Simulation summary

compound	symmetry	case	method	remark	result
H-transfer step from adsorbed (CH3)3CNH2 to the Co(0001) surface, (CH3)3CNH2* → CH3C(CH2)(CH3)NH2* + H*	-	-	rev-vdW-DF2	-	transition-state C–H bond length for the bond being broken 1.58 Å; imaginary frequency of the transition state (magnitude, rigid slab) 931 1/cm; Bader charge on the adsorbate in the transition state (net) -0.16 e; change in forward activation energy on including zero-point energy -0.17 eV
the reaction Ni(CH2CHCH2)(Cp)* → Ni(CH2CHCH2)* + (Cp)* on Si-terminated NiSi2(111) precovered with 5.2 CH3 per nm²	-	1.15 nm² cell	harmonic transition-state theory on r2SCAN+rVV10//rev-vdW-DF2	the same calculation in rev-vdW-DF2 missed its lab check on clean surfaces' barriers; DFT didn't follow the whole path; may be too fast, as any rise to the separated fragments isn't counted	log10 kf(200 °C) in s⁻¹ 6.8; log10 kf(300 °C) in s⁻¹ 8.1; log10 kf(400 °C) in s⁻¹ 9.0; base-10 logarithm of the reaction probability per incident gas molecule at 300 °C, if not blocked by the layer -3.6
O vacancy near the Al2O3/As-terminated In0.5Ga0.5As(001) interface	-	3.0 Å into the amorphous Al2O3 from interface 2, the lower As-terminated (001) face of In0.5Ga0.5As against Al2O3, at a site bonded to 3 Al	HISS	one site in one model; shallow levels aren't counted; includes a wider rearrangement of the stack	stable charge state q for EF anywhere in the In0.5Ga0.5As band gap 0.00 e
V_O near the HfO2/Si(001) interface	-	2.7 Å into the amorphous HfO2 from interface 1, the upper (001) face of Si against HfO2	HISS	one site in one model; shallow levels aren't counted; a nearby site is lower; a lower state of another sort isn't counted; a lower structure may be missing	Fermi-level-independent charge state within the band gap of Si 2 e
solid Al2Ni(acac)4(OiPr)4	-	molecular crystal, space group Ccce, 2 formula units per primitive cell	r2SCAN+rVV10//rev-vdW-DF2	the same calculation in rev-vdW-DF2 missed its lab check on differences between like compounds	sublimation energy at 0 K without ZPE 192.8 kJ mol⁻¹; ΔH_subl at T = 298 K 190.6 kJ mol⁻¹
a single Pb adatom on Pt(111)	-	-	r2SCAN+rVV10	the program warned about an electronic state	nearest Pt neighbor distance at the minimum-energy binding site 2.74 Å; vertical distance above the outermost atom of the clean surface, at the minimum-energy site 2.24 Å; atoms-in-molecules (AIM) charge at the lowest-energy site 0.78 e; absolute Hirshfeld spin moment of the adatom at its most stable site 0.00 μ_B; hcp−fcc hollow-site energy difference -0.001 eV
Hf(CH3O)(MeCp)2 adsorbed on Hf/N-terminated HfN(100)	-	-	r2SCAN+rVV10//rev-vdW-DF2	the same calculation in rev-vdW-DF2 missed its lab check	formation energy referenced to solid Hf and gas-phase CH4, H2O and H2 9.88 eV
bimolecular gas-phase exchange HfHCl3 + SiH4 → HfH2Cl2 + SiH3Cl	-	-	r2SCAN-D4//ωB97X-D3(BJ)	not checked against measurements	ΔH_rxn at 298 K 130.3 kJ mol⁻¹
the transition state of the gas-phase reaction HfCp2Cl2 + cyclo[OSiH2OSiH2OSiH2] → Hf(OSiH2OSiH2OSiH2(cyclo[CHCHCHCHCH]))CpCl2	-	singlet path; second reactant: a molecular model of a siloxane ring of three Si; surface modeled: silica	ωB97X-D3(BJ)	another of the model's groups binds in the highest saddle, which may lie too low	C–Si Mayer BO (additional inter-reactant bond) 0.36; Hirshfeld group charge Q of the atoms originating from the first reactant 0.04 e
amorphous Ga-Zn oxide (Ga:Zn = 1:2)	-	O atom (bonded to 2 Ga and 1 Zn; 1.81 Å from the defect) at an O vacancy (charge +2; the missing O was bonded to 1 Ga and 2 Zn; nearest metals Ga at 1.9 Å, Zn at 2.6 Å, Zn at 3.0 Å, Ga at 3.0 Å and Zn at 3.6 Å)	r²SCAN	not checked against measurements; a learned potential made the glass; without the cell's charged background, about 0.2 eV higher per unit of positive charge; with the core hole its sign may differ	O 1s binding energy shift without final-state effects, relative to the O average in the defect-free film 0.02 eV; initial-state chemical shift of the O 1s XPS binding energy from the same atom's defect-free value 0.01 eV
scandium- and hydrogen-doped tetragonal Hf0.5Zr0.5O2 (space group P42/nmc) with Sc on 3.12% of the cation sites and H on 1.56% of the anion sites	-	stress-free, one quasi-random Zr16Hf15ScO63H cell	r²SCAN	not checked against measurements	shortest pseudocubic lattice parameter 5.073 Å; bpc (apc ≤ bpc ≤ cpc) 5.074 Å; maximum pseudocubic lattice parameter 5.208 Å
a-InZnO (In:Zn = 5:1)	-	O atom (bonded to 2 In and 2 Zn; 3.74 Å from the defect) at interstitial H (charge +1; as a hydroxyl; nearest metals Zn at 2.4 Å, In at 2.6 Å, In at 2.7 Å, In at 2.8 Å and Zn at 2.8 Å)	HSE06 on r2SCAN geometries	such values missed their lab check; a learned potential made the glass	¹⁷O QCC (C_Q) -3.39 MHz
NH2NH adsorbed on Mo(321) precovered with 1.2 PhEt per nm²	-	1.67 nm² cell, PhEt: ethylbenzene	r2SCAN+rVV10//rev-vdW-DF2	the same calculation in rev-vdW-DF2 missed its lab check on clean surfaces	formation energy relative to NH3(g) and H2(g) -0.24 eV
clean GaP(110)	-	etch step *GaF2 + F2(g) → *GaF2-F + F (on 1 P), where F is shared with Ga (F2 splitting its F-F bond; once the site has reacted with 2 F2), 1.25 nm² cell	r2SCAN+rVV10	a surface atom is also pulled from its site; charges from the smooth valence density	total Bader charge of the gas-derived atoms in the adsorbed product state -1.54 e
wurtzite aluminum nitride	P63mc, no. 186	Re-for-Al substitution (Re(Al)), net spin 0 μB at charge +4 and 1 μB at charge +3	HISS	an unsure charge correction; such values missed their lab check	photon energy of vertical emission on electron capture at charge +4, if radiative 5.43 eV; vertical optical ionization energy, hole to the valence band, initial charge state +4 1.19 eV
amorphous In-Ga-Zn oxide (In:Ga:Zn = 3:1:1)	-	O atom (bonded to 2 In and 2 Zn; 2.84 Å from the defect) at interstitial H (charge -1; as H on metal; nearest metals In at 1.9 Å, In at 2.2 Å, Ga at 2.8 Å, Zn at 2.9 Å and In at 2.9 Å)	LAK on r2SCAN geometries	such values missed their lab check; a learned potential made the glass; usually not the lowest form at this charge	¹⁷O QCC (C_Q) -1.49 MHz
alpha-quartz SiO2	P3221	S on O's site next to Zr on Si's site, net spin 0 μB at charge +2 and 1 μB at charge +1, in a metastable form at charge +2	r²SCAN	it has rearranged away from the named sites	mass-weighted displacement ΔQ between charge states +2 and +1 7.15 amu^½ Å; max. atomic displacement, +2/+1 0.67 Å
surface reaction CNC(CH3)NC* + O* ⟶ CNC(CH2)NC* + OH* on the Ni(111) slab	-	-	rev-vdW-DF2	this method missed its lab check	barrier height from the separately adsorbed reactants 1.38 eV
beta-Si3N4	P63/m	B on Si's site next to a vacancy of N, on the N site with 3 Si neighbours at a mean 1.73 Å, net spin 1 μB at charge -1 and 0 μB at charge -2	DD-r2SCAN	one charge is never the lowest (negative U); the pair isn't bound at some charges; one vibration describes it poorly; such values missed their lab check	Huang–Rhys S of the final charge state -1 after a vertical transition at the geometry of charge state -2 46; 1D effective phonon energy ħΩ, charge -1, -1/-2 CCD 44 meV; Huang–Rhys S of the final charge state -2 after a vertical transition at the geometry of charge state -1 34; 1D effective phonon energy ħΩ, charge -2, -1/-2 CCD 52 meV; full width at half maximum of the emission band at 0 K for hole capture at charge -2 0.58 eV
a regular Zn-O bond near the interface of amorphous HfO2 on amorphous InGaZn4O7	-	1.9 Å into the amorphous InGaZn4O7 from interface 2, total charge 0, reaction: Zn-O + H2O → Zn-OH + H-O	HSE	one path at one site in one model; the top is that of the reactants' approach, before the bond breaks; not checked against measurements	forward reaction barrier 0.82 eV; ETS − EFS 0.36 eV
MgO	Fm-3m	Sc on Mg's site next to a vacancy of Mg, charge 0, spin 1/2, about Cs symmetry, nucleus: O with 6 Mg at 2.08 to 2.14 Å, 2.94 Å from the atom with the most spin, mean of 2 alike	DD-PBE0 on HSE06 geometries	HSE06, which gave the structure, may spread the hole too far	¹⁷O isotropic hyperfine coupling constant -2.56 MHz; anisotropic part b of the ¹⁷O hyperfine interaction (A∥ = a_iso + 2b) -4.18 MHz; ¹⁷O nuclear quadrupole coupling e²Qq/h -0.65 MHz; spin-up minus spin-down electron count in the atom's Voronoi cell 0.022 electrons
bare monoclinic HfO2(-111)	-	ordered monolayer of the carboxylic acid C8H8O2 (R-COOH → RCOO* + H*, R = benzyl, H* on a surface anion), 4.58 molecules per nm², 2 per cell	rev-vdW-DF2	this kind of calculation missed its lab check	height of the monolayer's topmost atom above that of the uncoated surface, excluding hydrogen atoms 6.8 Å
romarchite (tin monoxide)	-	vacancy-N pair (Va(O)–N(O)), charge -1, C1 but nearly C2 symmetry	HSE06 at r2SCAN's lattice	-	average distance between the defect N atom and 4 neighboring Sn atoms 2.170 Å
amorphous InGaZnO_x (In/Ga/Zn molar ratio 2/3/1)	-	Ga atom (neighbours O at 1.86, 1.86, 1.91 and 2.11 Å; H at 1.63 Å; nearest metal Zn at 2.97 Å; 1.63 Å from the defect) at an O vacancy holding one H (charge -1; as H on metal; the missing O was bonded to 1 In, 2 Ga and 1 Zn; nearest metals Ga at 1.6 Å, Ga at 1.8 Å, Zn at 2.5 Å, In at 2.8 Å and Ga at 3.3 Å)	HSE06 on r2SCAN geometries	such values missed their lab check; a learned potential made the glass; metals trap two of the electrons, and in HSE06 such forms are almost never as stable as charge +1	⁷¹Ga C_Q -12.1 MHz; quadrupolar asymmetry 0.51